DFT results

According to WC, HfRhNi4 (F-43m, #216) has a density of states within about 0.4 eV of the Fermi level of 1.437 states/eV per atom.
According to r2SCAN, Zr3NiLiCuAl3 (P-62c) has a density of states within about 0.4 eV of the Fermi level of 0.555 states/eV per atom and an energy of mixing from Zr3NiCu2Al3 and Zr3NiLi2Al3 in the P-62m structure of 8.387 meV/atom.
According to r2SCAN, Ga_{Al} (site 3 of 4) in Ti5Mo3Al4N4 (P3m1, #156) (with 25% gallium) has a density of states within about 0.4 eV of the Fermi level of 0.521 states/eV per atom.
At the r2SCAN level, a neutral Rh vacancy (14-fold site) in LaRh6In5 (Cmmm) (36-atom cell) shows a density of states within about 0.4 eV of the Fermi level of 0.393 states/eV per atom.
According to r2SCAN+rVV10, TiIr2 (C2/m, #12) has a density of states within about 0.4 eV of the Fermi level of 0.561 states/eV per atom.
At the PBEsol level, YPt5Pd2 (Pbam, #55) shows a density of states within about 0.4 eV of the Fermi level of 1.049 states/eV per atom.
At the HSE06 level, LaCr2Ge2C (P4/mmm, #123) shows a density of states within about 0.4 eV of the Fermi level of 0.344 states/eV per atom, a spin polarisation near the Fermi level of 18.81 % and a largest spin moment on one atom of 2.071 μB.
According to OFR2, neutral V_{Sn} in Cu2HgSnSe3Te (Cm, #8) (32-atom host supercell) has a density of states within about 0.4 eV of the Fermi level of 0.499 states/eV per atom.
At the optPBE-vdW level, a neutral Ba vacancy in BaCuSn (P63/mmc) (24-atom cell) shows a density of states within about 0.4 eV of the Fermi level of 0.804 states/eV per atom.
According to rev-vdW-DF2, Ge_{Sn} (site 2 of 4) in ordered SnS1.5Te0.5 (Pm, #6) (site fraction 1/8) has a density of states within about 0.4 eV of the Fermi level of 0.208 states/eV per atom.
At the PBEsol level, V3Cr3W2 (R-3m) shows a density of states within about 0.4 eV of the Fermi level of 0.779 states/eV per atom and an energy of mixing from V3W5 and V3Cr5 in the Im-3m structure of 45.89 meV/atom.
According to N12, Y6SiSe3S2 (C2/m, #12) has a density of states within about 0.4 eV of the Fermi level of 0.383 states/eV per atom.
According to LDA (VWN), Ti2Co3Pt3 (R-3m, #166) has a density of states within about 0.4 eV of the Fermi level of 0.824 states/eV per atom, a spin polarisation near the Fermi level of -51.59 % and a largest spin moment on one atom of 1.053 μB.
According to r2SCAN, Nb6Zn7 (R-3m, #166) has a density of states within about 0.4 eV of the Fermi level of 0.609 states/eV per atom.
According to r2SCAN, Pd_{Co} in full-Heusler MnCo2Si (site fraction 1/16) has a density of states within about 0.4 eV of the Fermi level of 0.275 states/eV per atom, a spin polarisation near the Fermi level of 86.63 %, a net spin moment of the cell of 41 μB and a largest spin moment on one atom of 3.266 μB.
According to BEEF-vdW, ordered Hf0.6Zr0.4S1.6Te0.4 (P-3m1, #164) has a density of states within about 0.4 eV of the Fermi level of 0.229 states/eV per atom.
At the MVS level, Ag2NiAu (Cmmm, #65) shows a density of states within about 0.4 eV of the Fermi level of 0.871 states/eV per atom.
According to HSE12s, a neutral Ni vacancy (6-fold site) in Ti6Ni7 (R-3m) (52-atom cell) has a density of states within about 0.4 eV of the Fermi level of 0.773 states/eV per atom.
According to PBEsol, Ge5Se3S3 (Cm, #8) has a density of states within about 0.4 eV of the Fermi level of 0.386 states/eV per atom and an energy of mixing from Ge5Se6 and Ge5S6 in the C2/m structure of 7.946 meV/atom.
At the r2SCAN level, SrLa2InN (P2/m) shows a density of states within about 0.4 eV of the Fermi level of 0.496 states/eV per atom.
At the r2SCAN+SOC level, Ca2Pt3InGa4 (C222, #21) shows a density of states within about 0.4 eV of the Fermi level of 0.425 states/eV per atom.
At the r2SCAN-L level, WTiO4 (I-4m2, #119) shows a density of states within about 0.4 eV of the Fermi level of 0.340 states/eV per atom.
At the r2SCAN+SOC level, SrLa2Ag2Al7 (C2/m, #12) shows a density of states within about 0.4 eV of the Fermi level of 0.409 states/eV per atom.
According to LDA, Rh5Co8Ni3 (P3m1, #156) has a density of states within about 0.4 eV of the Fermi level of 1.306 states/eV per atom, a spin polarisation near the Fermi level of -23.75 % and a largest spin moment on one atom of 1.760 μB.
At the PBEsol level, Mg2In2La2PtLi (P1, #1) shows a density of states within about 0.4 eV of the Fermi level of 0.603 states/eV per atom.
At the r2SCAN level, Mn_{Ti} in ReO3-type TiF3 (site fraction 1/8) shows a density of states within about 0.4 eV of the Fermi level of 0.346 states/eV per atom, a spin polarisation near the Fermi level of 99.95 %, a net spin moment of the cell of 11 μB and a largest spin moment on one atom of 4.372 μB.
According to PBEsol, Ga2NAs (Pm, #6) has a density of states within about 0.4 eV of the Fermi level of 0.109 states/eV per atom.
According to HISS, ZnPbSe2 (P4/mmm, #123) has a density of states within about 0.4 eV of the Fermi level of 0.149 states/eV per atom, a shear modulus (Hill average) of 30.23 GPa, a Young's modulus (Hill average) of 77.65 GPa, an energy of mixing from PbSe and ZnSe in the Fm-3m structure of 187.9 meV/atom, a Poisson's ratio (Hill average) of 0.285 and a longitudinal speed of sound in a polycrystal of 3.696 km/s.
At the PBEsol level, neutral V_{Ni} (site 1 of 2) in G-phase Ti6Ni7Al16 (29-atom host supercell) shows a density of states within about 0.4 eV of the Fermi level of 0.485 states/eV per atom.
At the LDA level, Sc6Rh5Ge (Immm, #71) shows a density of states within about 0.4 eV of the Fermi level of 0.512 states/eV per atom.
At the HSEsol level, Zn_{Co} in LaIrCoSi2 (I-4m2, #119) (site fraction 1/5) shows a density of states within about 0.4 eV of the Fermi level of 0.294 states/eV per atom.
According to PBEsol, Lu4Rh7Ge6 (Im-3m, #229) has a density of states within about 0.4 eV of the Fermi level of 0.410 states/eV per atom.